At the binary-encounter-Bethe (BEB) theory on G0W0 levels//ωB97X-D3(BJ) level, gaseous Zn(OEt)2 (name: diethoxozinc) (remark: not checked against measurements) shows a total EI cross section (10 eV) of 0.0139 Å², a total EI cross section (12 eV) of 0.593 Å², a total EI cross section (15 eV) of 2.00 Å², a total EI cross section (20 eV) of 5.53 Å², a total EI cross section (30 eV) of 11.0 Å² and a total EI cross section (50 eV) of 16.1 Å².

According to rev-vdW-DF2//r²SCAN+rVV10, the removal of one surface atom as HfF4(g) on rearranged form of fluorinated monoclinic HfO2(-111), with F, after adsorbing 3.1 HF per nm² (1.31 nm² cell) (remark: not checked against measurements; a rebuilt layer, which a real surface needn't reach; an upper bound) has a ΔE$_{rem}$ (minimum over sites found, any ligands supplied by the surface) of 2.14 eV.

According to r²SCAN, an In atom (bonded to 6 O; 3.55 Å from the defect) at an O vacancy with one H 2.4 Å away (charge -1; as H on metal; the missing O was bonded to 1 In and 2 Zn; the metals nearest to the vacant site are Zn at 1.5 Å, Zn at 1.6 Å, In at 2.4 Å, Zn at 2.8 Å and Zn at 2.9 Å) in amorphous 5:1:6 indium-gallium-zinc oxide (remark: not checked against measurements; a learned potential made the glass; it may ionize in a larger cell; metals trap two of the electrons, and in HSE06 such forms are almost never as stable as charge +1; without the cell's charged background, about 0.2 eV higher per unit of positive charge; with the core hole its sign may differ) has an In 1s BE shift (initial state only) vs. mean In BE of the defect-free film of -0.10 eV and an initial-state indium 1s core-electron binding energy minus that of the same atom without the defect of 0.02 eV.

At the HSE level, a near-interface interstitial O atom in the Al$_2$O$_3$-on-GaN(0001) stack (3.8 Å into the amorphous Al2O3 from interface 1, the Ga face, (0001), of GaN against Al2O3, bonded to 2 Al + 1 Ga at charge 0, bonded to 2 Al + 1 Ga at charge -2) (remark: one site in one model; a metastable level; the defect moves or rebonds away from this site; this method missed its lab check) shows a thermodynamic charge-state transition energy (0/-1) from the valence band top of GaN of 1.32 eV, a thermodynamic transition level (0/-1), energy below the conduction band edge of GaN of 1.89 eV, an ε(0/-1) − E$_{VBM}$, a-Al$_2$O$_3$ of 1.86 eV and a thermodynamic transition level (0/-1), energy below the conduction band minimum of amorphous Al$_2$O$_3$ of 3.58 eV.

According to LAK on r²SCAN geometries, an In atom (bonded to 5 O; 3.18 Å from the defect) at interstitial H (charge -1; as a hydroxyl; nearest metals In at 2.6 Å, In at 2.7 Å, In at 2.9 Å, In at 3.2 Å and In at 3.2 Å) in amorphous form of In$_2$O$_3$ (remark: such values missed their lab check, which had only other elements; a learned potential made the glass; metals trap two of the electrons, and in HSE06 such forms are almost never as stable as charge +1; includes a lasting rearrangement of the glass) has a C_Q (e²qQ/h) of ¹¹⁵In of 107 MHz.

According to PBEsol ΔSCF on r²SCAN geometries, the (Li$_{Ga}$ + Li$_{Ga}$) complex in beta-Ga$_2$O$_3$ (charge 0, on the Ga site with 4 O at 1.84 to 1.87 Å, atom: O with 1 Li at 1.85 Å and 2 Ga at 1.87 Å, 1.8 Å from the defect) (remark: such values missed their lab check) has a ΔE$_B$(O 1s) relative to the same site in the perfect lattice of -1.22 eV and a ΔE$_B$(O 1s) relative to the perfect-crystal O site average of -1.44 eV.

According to GGA-PBEsol, the band of the O-H stretch of hydrogen-bonded OH bonded to Si (the lower in wavenumber of 2 such; one mode per cell) at the reacting site after the step Ru(chd)(CO)3 → Ru(chd)(CO)2* + CO (chd = 1,3-cyclohexadiene) on α-cristobalite SiO$_2$(101) slab bearing 4.9 single silanols (≡Si-OH) per square nanometer of surface (1.6 nm² cell) (remark: not checked against measurements; the product may have lower forms) has an out-of-plane IR intensity per cell of 240 km/mol.

According to r²SCAN on r²SCAN+rVV10 geometries, a C atom (in C5H5; bonded to H and 2 C; one of 4 alike) of the adsorbed product of the step RuCp2 → Ru(C5H5)* + C5H5* on clean (111) surface of aluminum (coverage 0.91 per nm²) (remark: the product may have lower forms) has a Bader atomic charge q(C) in the electronic ground state of -0.21 e, a Bader atomic charge q(C) in the core-hole final state, hole charge counted of -1.31 e, a screening electrons gained by the adsorbate with the core hole (Bader count, which overstates charge transfer) of 0.57 and a peak-to-peak variation of the initial-state carbon 1s shift among like atoms of 0.25 eV.

According to HSE06 on r²SCAN geometries, an O atom (bonded to 2 Ga and 1 Zn at 1.85 to 1.98 Å) in amorphous 2:3:1 indium-gallium-zinc oxide (defect-free, quenched sample 4) (remark: such values missed their lab check; a learned potential made the glass) has a ¹⁷O quadrupole coupling constant (C_Q) of 5.97 MHz.

At the LC-ωPBE-D3(BJ)/SMD//B3LYP-D4 level, acid hydrolysis of the Si–N bond in the silicon nitride cluster model Si(NH$_2$)$_2$(OH)-NHSiH$_3$ by H$_3$O⁺ in aqueous solution (2 further explicit waters, etchant at 1 mol/L, an alternative to the lowest path found, associative path) (remark: this method missed its lab check; the vibrations don't confirm a saddle; ωB97M-V's Si-N barriers are far below those from measured etch rates) shows an effective activation Gibbs energy at 25 °C (maximum rise above the lowest preceding minimum, reactants included) of 72.6 kJ/mol.

At the r²SCAN level, an ordered alloy with Rh substituting for 1 of 16 Cu atoms in Cu [Fm$\bar{3}$m] (neutral Cu15Rh cell of symmetry Im-3m, in tension along [110], other stresses relaxed) shows a lateral strain ε$_{lat}$ parallel to [001] at 1% axial extension of -0.8 %, a lateral strain ε$_{lat}$ parallel to [001] at 2.5% axial extension of -2.1 %, a lateral strain ε$_{lat}$ parallel to [001] at 5% axial extension of -4.4 %, a lateral strain ε$_{lat}$ parallel to [001] at 6.2% axial extension of -5.7 %, a lateral strain ε$_{lat}$ parallel to [001] at 7.5% axial extension of -7.1 % and a lateral strain ε$_{lat}$ parallel to [001] at 8.8% axial extension of -8.6 %.

At the r²SCAN level, an O atom (bonded to 3 In and 1 Zn; 3.42 Å from the defect) at an O vacancy (charge 0; the missing O was bonded to 4 In; nearest metals In at 2.0 Å, In at 2.0 Å, In at 2.5 Å, In at 2.6 Å and In at 3.3 Å) in amorphous InZnO_x (In/Zn = 2/1) (remark: such values missed their lab check; a learned potential made the glass; it may ionize in a larger cell; includes a lasting rearrangement of the glass) shows a ¹⁷O quadrupole coupling constant (C_Q) of 2.43 MHz and a quadrupolar asymmetry parameter η$_Q$ of 0.68.

According to ωB97M-V//r²SCAN+rVV10, the etch reaction ZnCl2(s) + PEt3(g) → ZnCl2(PEt3)(g) of ZnCl$_2$ in its bulk form [Pna21] (remark: only r2SCAN+rVV10 has a lab check's verdict) has an overall ΔE per removed atom of 0.40 eV.

At the RPBE on r²SCAN geometries level, Ca diffusing by the vacancy mechanism in Nb$_2$N (niobium nitride) [P$\bar{3}$1m] (on Nb's site, paired with a vacancy of Nb) (remark: not checked against measurements) shows a solute–vacancy binding enthalpy at 0 K (positive when the pair is bound) of 0.33 eV.

According to r²SCAN+rVV10//rev-vdW-DF2, the reaction H2* → 2 H* on Al-terminated RuAl(100) precovered with 7.4 CH3 per nm² (1.07 nm² cell) (remark: the same calculation in rev-vdW-DF2 missed its lab check on clean surfaces' barriers; a stray imaginary mode, so a lower structure may lie near) has an activation energy (E$_a$) relative to the adsorbed reactant state of 0.92 eV.

According to G0W0@ωB97X-D3(BJ)//ωB97X-D3(BJ), gaseous AlMe(OEt) (name: ethoxo(methyl)aluminium) (remark: not checked against measurements) has a negative of the energy of occupied level 7 relative to vacuum, counted from the highest, degenerate levels grouped of 13.7 eV, a negative of the energy of occupied level 8 relative to vacuum, counted from the highest, degenerate levels grouped of 13.9 eV, a negative of the energy of occupied level 9 relative to vacuum, counted from the highest, degenerate levels grouped of 14.4 eV, a negative of the energy of occupied level 10 relative to vacuum, counted from the highest, degenerate levels grouped of 15.9 eV, a negative of the energy of occupied level 11 relative to vacuum, counted from the highest, degenerate levels grouped of 16.4 eV and a negative of the energy of occupied level 12 relative to vacuum, counted from the highest, degenerate levels grouped of 20.3 eV.